## gaseous Sc(NH2)2, name: diamidoscandium
ωB97M-V//ωB97X-D3(BJ) results
Sc 4s character of the excess-electron orbital in the relaxed anion: 61 %
Sc 3d character of the excess-electron orbital in the relaxed anion: 15 %
fraction of the relaxed anion's excess-electron orbital outside the occupied free-atom shells: 19 %
rms radius of the anion orbital holding the extra electron after geometry relaxation: 2.6 Å